| formula | space group | case | theory | remark | result |
|---|---|---|---|---|---|
| monoclinic HfO8Ta2Ti | Cm | - | AM05 | - | density of states within about 0.4 eV of the Fermi level 0.280 states/eV per atom |
| hexagonal Al6RhZn2(10-10) slab | P-62m | 12.3 Å slab | r2SCAN meta-GGA | - | work function 4.5 eV |
| L12 MnNi3 | Pm-3m | Sn replacing Mn, with 25% tin | PBEsol+DMFT | - | largest lasting moment of a d shell in the paramagnet 3.464 μB; largest instantaneous moment of a d shell 3.641 μB |
| orthorhombic AgBiF2S(110) slab | Cmcm | 11.0 Å slab | SG4 | doubtful: the cells may differ in a second way, such as a distortion that only some of them made, so their differences needn't come from the stated change | calculated smallest direct gap 2.755 eV |
| YCu4Zn2 | I4/mmm | (101) surface, 11.6 Å film | HISS | - | calculated band gap 0.0 eV |
| triclinic As3Ga6N2P | P1 | - | HSE12 | - | density of states within about 0.4 eV of the Fermi level 0.024 states/eV per atom |
| La6GeTe3S2 | C2/m | - | r2SCAN+SOC | - | density of states within about 0.4 eV of the Fermi level 0.456 states/eV per atom |
| triclinic Au2BaS3SeSn | P1 | - | HSE06 hybrid DFT | - | calculated band gap 1.8 eV |
| PbFCl-type BaFI(100) slab | - | 9.2 Å slab | DFT (PBEsol) | - | mean distance to the nearest neighbour 2.875 Å; distance between the film's outermost nuclei 7.295 Å; shortest distance between two atoms 2.544 Å |
| monoclinic Ag2Pt(100) slab | P2/m | 13.8 Å slab | HSE06 hybrid DFT | - | calculated band gap 0.0 eV |
| tetragonal GaRu2Sc3 | P4/mmm | - | r2SCAN+SOC | - | calculated band gap 0.0 eV |
| orthorhombic Ag2CaSn | Pmmn | - | r2SCAN meta-GGA | doubtful: it relaxed to a cell whose proportions differ from the given one's by over 8% | bulk modulus 41 GPa |
| trigonal Ge2La3PdSn3 | P31m | neutral Pd antisite on the Ge site, 27 atoms per supercell, pure elements as reference | GAM | doubtful: it includes the strain energy of another functional's geometry | formation energy -0.1 eV |
| triclinic AlGa6Sb7 | P1 | neutral Ga antisite on the Sb site (site 2 of 7), supercell size: 28 atoms | OFR2 | - | calculated widest gap near the Fermi level 0.206 eV; calculated gap between filled and empty levels 0.000 eV |
| monoclinic Ca2FeN2 | C2/m | C replacing N (next to 2 Fe), 1 in every 12 substituted | r2SCAN+rVV10 | not the ground state | density of states within about 0.4 eV of the Fermi level 0.206 states/eV per atom; spin polarisation near the Fermi level -25.47 %; net spin moment of the cell 13.24 μB; largest spin moment on one atom 2.063 μB |
| triclinic Mo3Se6TaTe2 | P1 | neutral Se vacancy (site 5 of 6), 24 atoms per supercell, pure elements as reference | r2SCAN meta-GGA | doubtful: it includes the strain energy of another functional's geometry | formation energy 2.6 eV |
| rhombohedral ordered GaP0.625Sb0.375 | R3 | - | r2SCAN meta-GGA | - | lattice constant a 9.901 Å; lattice constant c 12.16 Å |
| triclinic As3B2In2Sb | P1 | - | DFT (PBEsol) | - | density of states within about 0.4 eV of the Fermi level 0.214 states/eV per atom |
| orthorhombic Co2Mn(010) slab | Cmcm | 6.3 Å slab | HSE06 hybrid DFT | doubtful | work function 4.4 eV |
| Sc2IrPt | Cmmm | - | r2SCAN meta-GGA | - | lattice constant a 6.402 Å; lattice constant b 6.661 Å; lattice constant c 3.214 Å |
| monoclinic AsAuO3(100) slab | C2/m | 9.7 Å slab | r2SCAN+rVV10 | - | ionization potential 5.8 eV |
| orthorhombic AlCuTiW5 | Pmm2 | - | HSE12s | - | calculated band gap 0.0 eV |
| trigonal Cd4S3Se5Zn4 | P3m1 | Cl replacing Se (site 2 of 5), 1 in every 15 substituted | DFT (PBEsol) | - | calculated widest gap near the Fermi level 0.474 eV; calculated gap between filled and empty levels 0.000 eV |
| tetragonal CSb2Sc4 | I4/mmm | Pb replacing Sb, 1 in every 10 substituted | r2SCAN+SOC | doubtful: it includes the strain energy of another functional's geometry | substitution energy 0.7 eV |
| L10 CoNi(110) slab | - | 8.6 Å slab | DFT (PBEsol) | - | magnetic moment 1.2 μB/atom |
| orthorhombic AgAu5(010) slab | Cmmm | 12.4 Å slab | SOGGA | - | density of states within about 0.2 eV of the Fermi level 0.327 states/eV per atom |
| tetragonal Au2RhSc(100) slab | I4/mmm | 9.7 Å slab | HSE12 | - | calculated band gap 0.0 eV |
| tetragonal Nb3Si2 | P4/mbm | - | HSE06 hybrid DFT | - | density of states within about 0.4 eV of the Fermi level 0.458 states/eV per atom |
| monoclinic Al3GaN2P2 | Cm | - | DFT (PBEsol) | - | bulk modulus 118 GPa |
| tetragonal Cu4Hf3Sn4 | I-42m | neutral Cu vacancy, 33 atoms per supercell, pure elements as reference | r2SCAN+D3(BJ)-ATM+SOC | doubtful: it includes the strain energy of another functional's geometry | formation energy 1.4 eV |
| Au2In3 | - | slab cut parallel to the (0001) plane, thickness of about 13 Å, with substitution of the outermost In by Sn | HSE06 hybrid DFT | - | calculated band gap 0.0 eV |
| trigonal Ge2Si5Sn5 | P3m1 | Al replacing Si (site 5 of 5), 1 in every 15 substituted | SCAN+rVV10 | - | density of states within about 0.4 eV of the Fermi level 0.088 states/eV per atom |